DFT results

- CrGaSe₃ (space group No. 36): SOGGA net spin moment 0.60 μB per atom